DFT results

| Compound | Case | Functional | Closest bonding distance of adsorbate Br to surface Si [Å] |
|---|---|---|---|
| atomic Br adsorbed on bare CoSi2(111), ending in a Si-Co-Si trilayer | coverage 0.91 per nm² | RPBE | 2.40 |